Compound & Symmetry & System & Method & Work function [eV] \\
\hline
HT-TiPtGe & #62 & (112) slab & r2SCAN & 4.6 \\
La$_{2}$RuIr & #139 & (001) slab & r²SCAN+rVV10 & 2.5 \\
Ba$_{4}$BiAs & #129 & (001) slab & PBE & 1.9 \\
Cs$_{4}$LiSiO$_{4}$ & #2 & (100) slab & PBE & 1.8 \\